Cs2AuNbS4 [Fddd] by r2SCAN + spin-orbit coupling → valence spin splitting 0.00 meV, valence spin splitting coefficient α 0.00 eV Å, conduction spin splitting 0.00 meV, conduction spin splitting coefficient α 0.00 eV Å
Y2GeSe4 [Fd-3m] by r2SCAN + spin-orbit coupling → valence spin splitting 0.00 meV, valence spin splitting coefficient α 0.00 eV Å, conduction spin splitting 0.00 meV, conduction spin splitting coefficient α 0.00 eV Å
K4Pa3TaN8 [R-3m] by r2SCAN + spin-orbit coupling → valence spin splitting 0.00 meV, valence spin splitting coefficient α 0.00 eV Å, conduction spin splitting 0.00 meV, conduction spin splitting coefficient α 0.00 eV Å
BaCaAl4O8 [P-31m] by r2SCAN + spin-orbit coupling → valence spin splitting 0.00 meV, valence spin splitting coefficient α 0.00 eV Å, conduction spin splitting 0.00 meV, conduction spin splitting coefficient α 0.00 eV Å
Sr3Se2I2 [C2/m] by r2SCAN + spin-orbit coupling → valence spin splitting 0.00 meV, valence spin splitting coefficient α 0.00 eV Å, conduction spin splitting 0.00 meV, conduction spin splitting coefficient α 0.00 eV Å
spinel Sn3N4 by r2SCAN + spin-orbit coupling → valence spin splitting 0.00 meV, valence spin splitting coefficient α 0.00 eV Å, conduction spin splitting 0.00 meV, conduction spin splitting coefficient α 0.00 eV Å
C8H12Cd2O11 [P-1] by r2SCAN + spin-orbit coupling → valence spin splitting 0.00 meV, valence spin splitting coefficient α 0.00 eV Å, conduction spin splitting 0.00 meV, conduction spin splitting coefficient α 0.00 eV Å
C7H11N3O2S [P-1] by r2SCAN + spin-orbit coupling → valence spin splitting 0.00 meV, valence spin splitting coefficient α 0.00 eV Å, conduction spin splitting 0.00 meV, conduction spin splitting coefficient α 0.00 eV Å
RbKSrH4 [I4mm] by r2SCAN + spin-orbit coupling → valence spin splitting 5 meV, conduction spin splitting 0.00 meV
AgInTe2 [P-4m2] by r2SCAN + spin-orbit coupling → valence spin splitting 8 meV, valence spin splitting coefficient α 0.77 eV Å, conduction spin splitting 0.00 meV, conduction spin splitting coefficient α 0.43 eV Å
Ca4MgSi2N6 [Fddd] by r2SCAN + spin-orbit coupling → valence spin splitting 0.00 meV, valence spin splitting coefficient α 0.00 eV Å, conduction spin splitting 0.00 meV, conduction spin splitting coefficient α 0.00 eV Å
InSnF4 [P-1] by r2SCAN + spin-orbit coupling → valence spin splitting 0.00 meV, valence spin splitting coefficient α 0.00 eV Å, conduction spin splitting 0.00 meV, conduction spin splitting coefficient α 0.00 eV Å
K4SnSiSe6 [P1] by r2SCAN + spin-orbit coupling → valence spin splitting 42 meV, conduction spin splitting 0.00 meV, conduction spin splitting coefficient α 0.06 eV Å
Li2YBiTe4 [P2/m] by r2SCAN + spin-orbit coupling → valence spin splitting 0.00 meV, valence spin splitting coefficient α 0.00 eV Å, conduction spin splitting 0.00 meV, conduction spin splitting coefficient α 0.00 eV Å
SrAgSeF [P4/nmm] by r2SCAN + spin-orbit coupling → valence spin splitting 0.00 meV, valence spin splitting coefficient α 0.00 eV Å, conduction spin splitting 0.00 meV, conduction spin splitting coefficient α 0.00 eV Å
Ag4SiS4 [C2] by r2SCAN + spin-orbit coupling → valence spin splitting 12 meV, conduction spin splitting 0.00 meV
CuRhGeS4 [Imma] by r2SCAN + spin-orbit coupling → valence spin splitting 0.00 meV, valence spin splitting coefficient α 0.00 eV Å, conduction spin splitting 0.00 meV, conduction spin splitting coefficient α 0.00 eV Å
KAg5F6 [C2/m] by r2SCAN + spin-orbit coupling → valence spin splitting 0.00 meV, valence spin splitting coefficient α 0.00 eV Å, conduction spin splitting 0.00 meV, conduction spin splitting coefficient α 0.00 eV Å
C18H18Br2N2O2 [P-1] by r2SCAN + spin-orbit coupling → valence spin splitting 0.00 meV, valence spin splitting coefficient α 0.00 eV Å, conduction spin splitting 0.00 meV, conduction spin splitting coefficient α 0.00 eV Å
C15H7NO3 [P21] by r2SCAN + spin-orbit coupling → valence spin splitting 3 meV, conduction spin splitting 0.00 meV
SrLa2SnO6 [R3] by r2SCAN + spin-orbit coupling → valence spin splitting 5 meV, valence spin splitting coefficient α 0.09 eV Å, conduction spin splitting 0.00 meV
Rb2NaAuF6 [I4/m] by r2SCAN + spin-orbit coupling → valence spin splitting 0.00 meV, valence spin splitting coefficient α 0.00 eV Å, conduction spin splitting 0.00 meV, conduction spin splitting coefficient α 0.00 eV Å
TlGaCl4 [Pnma] by r2SCAN + spin-orbit coupling → valence spin splitting 0.00 meV, valence spin splitting coefficient α 0.00 eV Å, conduction spin splitting 0.00 meV, conduction spin splitting coefficient α 0.00 eV Å
CsMgAs [P4/nmm] by r2SCAN + spin-orbit coupling → valence spin splitting 0.00 meV, valence spin splitting coefficient α 0.00 eV Å, conduction spin splitting 0.00 meV, conduction spin splitting coefficient α 0.00 eV Å
TcAlGe [I4mm] by r2SCAN + spin-orbit coupling → valence spin splitting 0.00 meV, valence spin splitting coefficient α 0.19 eV Å, conduction spin splitting 70 meV
ZrH2Se [R3m] by r2SCAN + spin-orbit coupling → valence spin splitting 55 meV, valence spin splitting coefficient α 0.50 eV Å, conduction spin splitting 37 meV
MgZnO2 [R-3m] by r2SCAN + spin-orbit coupling → valence spin splitting 0.00 meV, valence spin splitting coefficient α 0.00 eV Å, conduction spin splitting 0.00 meV, conduction spin splitting coefficient α 0.00 eV Å
C20H12Cd3N14S6 [P-1] by r2SCAN + spin-orbit coupling → valence spin splitting 0.00 meV, valence spin splitting coefficient α 0.00 eV Å, conduction spin splitting 0.00 meV, conduction spin splitting coefficient α 0.00 eV Å
Zr3WN6 [Cmc21] by r2SCAN + spin-orbit coupling → valence spin splitting 7 meV, conduction spin splitting 0.00 meV
Ba2P7Cl [P21/m] by r2SCAN + spin-orbit coupling → valence spin splitting 0.00 meV, valence spin splitting coefficient α 0.00 eV Å, conduction spin splitting 0.00 meV, conduction spin splitting coefficient α 0.00 eV Å
C12H7BrN2O2S [P-1] by r2SCAN + spin-orbit coupling → valence spin splitting 0.00 meV, valence spin splitting coefficient α 0.00 eV Å, conduction spin splitting 0.00 meV, conduction spin splitting coefficient α 0.00 eV Å
BiIn2GaSe6 [C2/c] by r2SCAN + spin-orbit coupling → valence spin splitting 0.00 meV, valence spin splitting coefficient α 0.00 eV Å, conduction spin splitting 0.00 meV, conduction spin splitting coefficient α 0.00 eV Å